Crystal  Symmetry  System  Theory  Remark  Result
Li₂ThAs₂  No. 164  Te_As center, sublattice concentration 1/18  SevenNet-l3i5 (machine-learned potential)  -  ΔE_sub -0.26 eV
Zr2B  R-3m  S substituting for B, 1 in 8  DFT (r2SCAN)  -  lattice constant a 3.251 angstrom; c-axis lattice parameter 34.16 angstrom; ⟨d⟩ from the doped site to its 3 NNs 2.054 angstrom; change in cell volume per atom 2.036 %
BaLa₅Sb₆  No. 12  -  DFT-PBEsol  -  electronic density of states near the Fermi level (within about 0.4 eV) 0.509 states/eV per atom
Co₄Ni (100)  No. 12  10.6 Å thick film  PBEsol+DMFT  -  largest screened d-shell local moment in the paramagnetic phase 1.384 Bohr magnetons; max. d-shell μ_inst 1.801 Bohr magnetons; quasiparticle mass enhancement 1/Z 2.685
Rh₅Sn₃  No. 65  Ga_Sn center (8-fold site), sublattice concentration 1/12  DFT-PBEsol  -  electronic density of states near the Fermi level (within about 0.4 eV) 0.583 states/eV per atom
TiS  P63/mmc  (11-20) surface, 4.8 Å film  AM05  -  electronic density of states near the Fermi level (within about 0.2 eV) 0.988 states/eV per atom
La₂Pd₃CuAl₄  No. 115  -  AM05  -  electronic density of states near the Fermi level (within about 0.4 eV) 0.725 states/eV per atom
Y₄IrTe₃  No. 65  La_Y center (next to 2 Ir and 4 Te), sublattice concentration 1/16  DFT (r2SCAN)  -  electronic density of states near the Fermi level (within about 0.4 eV) 0.588 states/eV per atom
Ag₄Cu  No. 123  -  DFT-PBEsol  -  calculated Eg 0.00 eV
LaRu2Ga3  P6/mmm  neutral La vacancy, 36-atom cell, from the pure elements  hybrid DFT (HSE06)  doubtful: it includes the strain energy of another functional's geometry  formation enthalpy 3.82 eV
Co₅Ni₂Al₇  No. 2  Al_Co× center (site 1 of 3), 28-atom supercell, elemental reference states  SevenNet-l3i5 (machine-learned potential)  -  formation enthalpy 1.47 eV
CaPd₄Ge₂ (001)  No. 136  5.8 Å thick film  DFT (r2SCAN)  -  electronic density of states near the Fermi level (within about 0.2 eV) 0.375 states/eV per atom
Y3N2  R-3m  neutral Y vacancy (3-fold site), 35-atom cell, N-rich  DFT (LDA)  doubtful: it includes the strain energy of another functional's geometry  formation enthalpy 0.27 eV
CoPt₄  No. 87  -  DFT (r2SCAN)  -  total magnetic moment per atom 0.71 μB per atom
Mg₃PtAu₂ (101)  No. 123  9.1 Å thick film  DFT (r2SCAN)  -  calculated Eg 0.00 eV
B₃P₂As  No. 25  V_B× center (site 3 of 4), 24 atoms/cell  hybrid DFT (HSE06)  -  calculated energy of the lowest unoccupied state relative to the highest occupied state 0.000 eV
RhNi2Te6  P-31m  (10-10) surface, 5.8 Å film  DFT-PBEsol  -  work function φ 5.00 eV
FeCoGa (100)  No. 107  4.3 Å thick film  DFT-PBEsol  -  mean nearest-neighbor separation 2.369 angstrom; slab thickness d between the centres of the outermost atoms 3.426 angstrom; closest atom–atom distance 2.279 angstrom
GaTaO₄ (110)  No. 109  11.6 Å thick film  r2SCAN+D3(BJ)-ATM  -  CBM depth below vacuum 5.08 eV
Ba₂AuN  No. 166  -  hybrid DFT (HSE06)  doubtful  effective mass of electrons 0.27 m0
Sr₄IrPd (001)  No. 15  12.8 Å thick film  DFT (r2SCAN)  -  electronic density of states near the Fermi level (within about 0.2 eV) 0.547 states/eV per atom
Ru₂Al₃  No. 139  Ti_Ru center, sublattice concentration 1/10  revTPSS  -  electronic density of states near the Fermi level (within about 0.4 eV) 0.293 states/eV per atom
Hf₃Ti₂C₂N₃  No. 166  Ti_Hf× center (next to 6 C), 40 atoms/cell  DFT-PBEsol  -  electronic density of states near the Fermi level (within about 0.4 eV) 0.296 states/eV per atom
InGa₃N₂As₂ (112̄0)  No. 160  7.2 Å thick film  hybrid DFT (HSE06)  -  VBM depth below vacuum 5.21 eV
La2Bi2O4I3Br  I4mm  -  evGW0@r2SCAN  -  calculated Eg 3.24 eV
K₂Na₂HgAs₂ (112̄0)  No. 166  13.3 Å thick film  hybrid DFT (HSE06)  -  VBM depth below vacuum 3.50 eV
low cristobalite (SiO₂)  -  Fe_Si center, Fe doping level: 6.25%  DSH  -  calculated energy of the lowest unoccupied state relative to the highest occupied state 3.385 eV; cell spin magnetic moment 4 Bohr magnetons; maximum atom-resolved spin moment 4.136 Bohr magnetons
Zr₈C₅N₃  No. 166  Cl_N center, sublattice concentration 1/6  DFT-PBEsol  -  ΔE_sub 2.90 eV
TaN (110)  No. 109  17.4 Å thick film  hybrid DFT (HSE06)  -  calculated direct band gap 1.019 eV
Sr₂PdAuIn₄  No. 38  Ni_Pd center, sublattice concentration 1/4  DFT (r2SCAN)  -  lattice constant a 7.856 angstrom; unit-cell parameter b 4.540 angstrom; c-axis lattice parameter 11.28 angstrom; ⟨d⟩ from the doped site to its 9 NNs 2.923 angstrom; change in cell volume per atom -0.434 %
TiSnSb  No. 70  -  DFT (LDA)  -  electronic density of states near the Fermi level (within about 0.4 eV) 0.647 states/eV per atom
TaNbCo₂  No. 11  -  MACE-MPA-0 (machine-learned potential)  without LO-TO splitting  top zone-centre optical mode 213 cm^-1